Calculated properties

r2SCAN gives Ta substitution for Co at the Σ11 (113)[1-10] symmetric tilt GB in fluorite CoSi₂ (substituting for Co 0.9 Å from the boundary plane, one solute atom per 0.94 nm²) (remark: not checked against measurements; the solute relaxes over 1 Å off that site) a segregation energy E_seg (zero: solute substituting in bulk CoSi₂, negative: bound) of -0.12 eV.

RPBE predicts that P on an interfacial Si site (coincidence interface, Si-terminated CoSi₂(111) / N-terminated WC-type TaN(0001)) (one solute atom per 0.86 nm², matched at 7:12 surface cells, rotated by 10.9°, TaN strained by -2.2% and -2.2%) (remark: not checked against measurements; an idealized interface, with no sites tried inside the TaN; a lower structure may exist; the clean interface may be only metastable) has a segregation energy at the most stable site, relative to a substitutional site in bulk CoSi₂ (negative = favorable segregation) of -0.24 eV.

r2SCAN predicts that As on the Si site at the Si-terminated CoSi₂(111)/Si-terminated 3C-SiC(111) coincidence interface (substituting on the most compressed Si site, one solute atom per 1.10 nm², matched at 9:13 surface cells, rotated by 13.9°, SiC strained by 1.5% and 1.5%) (remark: not checked against measurements; an idealized interface, with no sites tried inside the SiC) has a segregation energy E_seg (zero: solute substituting in bulk CoSi₂, negative: bound) of 0.22 eV.

r2SCAN predicts that S substituting for Co at the coincidence interface of Si-terminated CoSi2(111) with N-terminated wurtzite AlN(000-1) (substituting on the most compressed Co site, one solute atom per 1.10 nm², matched at 9:13 surface cells, rotated by 13.9°, AlN strained by 0.7% and 0.7%) (remark: not checked against measurements; an idealized interface, with no sites tried inside the AlN) has a segregation energy E_seg (zero: solute substituting in bulk CoSi₂, negative: bound) of 0.57 eV.

r2SCAN predicts that Co substituting for Si at the coincidence interface of Si-terminated CoSi2(111) with Ru(0001) (substituting on the most open Si site, one antisite atom per 0.86 nm², matched at 7:13 surface cells, rotated by 5.2°, Ru strained by 2% and 2%) (remark: not checked against measurements; an idealized interface, with no sites tried inside the Ru; the antisite atom relaxes over 1 Å off that site) has a segregation energy E_seg (zero: solute substituting in bulk CoSi₂, negative: bound) of 0.43 eV.

PBEsol predicts that S substituting for Si at the coincidence interface of Si-terminated CoSi2(111) with bcc Ta(110) (one solute atom per 1.22 nm², matched at 5:8 surface cells, rotated by 24.7°, Ta strained by 0.5% and -1.5%) (remark: not checked against measurements; an idealized interface, with no sites tried inside the Ta) has a segregation energy at the most stable site, relative to a substitutional site in bulk CoSi₂ (negative = favorable segregation) of -0.91 eV.

RPBE+D4 predicts that B substituting for Si at the coincidence interface of Si-terminated CoSi2(111) with two sheets of graphene (one solute atom per 1.10 nm², matched at 3:7 surface cells, rotated by 10.9°, graphene strained by 0.1% and 0.1%) (remark: not checked against measurements; an idealized interface, with no sites tried inside the graphene) has a segregation energy at the most stable site, relative to a substitutional site in bulk CoSi₂ (negative = favorable segregation) of -0.50 eV.

r2SCAN predicts that Si-site Cl at the coincidence heterointerface of CoSi₂(111) (Si termination) with Si₃N₄(0001) (β phase) (substituting on the most open Si site, one solute atom per 0.49 nm², matched at 4:1 surface cells, rotated by 0°, Si3N4 strained by -1.2% and -1.2%) (remark: not checked against measurements; an idealized interface, with no sites tried inside the Si3N4) has a segregation energy E_seg (zero: solute substituting in bulk CoSi₂, negative: bound) of -0.34 eV.

r2SCAN gives Cl_Si at the CoSi₂(111)/Ti(0001) coincidence interface (Si-terminated CoSi₂) (substituting for Si 0.3 Å from the interface plane, one solute atom per 0.86 nm², matched at 7:12 surface cells, rotated by 10.9°, Ti strained by -2.2% and -2.2%) (remark: not checked against measurements; an idealized interface, with no sites tried inside the Ti; the partner has distorted; the host has moments that may be an artifact; the interface was relaxed in a higher electronic state) a segregation energy E_seg (zero: solute substituting in bulk CoSi₂, negative: bound) of -1.77 eV.